We ran LAK on r2SCAN geometries on a Zn atom (bonded to 4 O; 3.99 Å from the defect) at interstitial H (charge +1; as a hydroxyl; nearest metals Ga at 2.5 Å, In at 2.6 Å, In at 2.7 Å, In at 2.9 Å and Ga at 2.9 Å) in amorphous InGaZnO₄ (a-InGaZnO₄) (remark: such values missed their lab check; a learned potential made the glass; includes a lasting rearrangement of the glass) and found that its zinc-67 quadrupolar coupling C_Q is 13.5 MHz.